DFT results

At the r²SCAN level, Y2Zr2O7 in Fd-3m shows a hole polaron level above the VBM of 1.89 eV, a STH binding energy of 0.57 eV and a STH level depth on oxygen of 1.89 eV.
At the r²SCAN level, K4Hf5O12 in P-3m1, trigonal shows a hole polaron level above the VBM of 1.60 eV, a STH binding energy of 0.51 eV and a STH level depth on oxygen of 1.60 eV.
According to r²SCAN, Ge3SiO8 in P3221 has a hole polaron level above the VBM of 2.07 eV and a STH binding energy of 0.808 eV.
According to r²SCAN, Y3In5O12 in Ia-3d, cubic has a hole polaron level above the VBM of 1.43 eV, a STH binding energy of 0.44 eV and a STH level depth on oxygen of 1.43 eV.
At the r2SCAN+rVV10 level, TeSO5 in P-1, triclinic shows a hole polaron level above the VBM of 2.69 eV and a STH binding energy of 1.07 eV.
At the r²SCAN level, LiGeBO4 in I-4, tetragonal shows a hole polaron level above the VBM of 2.49 eV and a STH binding energy of 1.03 eV.
According to r²SCAN, K3BrCl2 in P-3m1 has a hole polaron level above the VBM of 2.67 eV and a STH binding energy of 0.901 eV.
At the r²SCAN level, AgInSiS4 in I-4 shows a hole polaron level above the VBM of 0.31 eV and a STH binding energy of 0.06 eV.
According to r²SCAN, Bi2Si2O7 in C2/m, monoclinic has a hole polaron level above the VBM of 1.00 eV and a STH binding energy of 0.241 eV.
At the r²SCAN level, Al4Si2O8(OH)F3 in Pc shows a hole polaron level above the VBM of 2.49 eV and a STH binding energy of 1.026 eV.
According to r²SCAN, trigonal Na3InCl6 in P-31c has a hole polaron level above the VBM of 3.21 eV and a STH binding energy of 1.25 eV.
According to r²SCAN, Ba2Bi2O5 in P2_1/m, monoclinic has a hole polaron level above the VBM of 1.94 eV and a STH binding energy of 0.46 eV.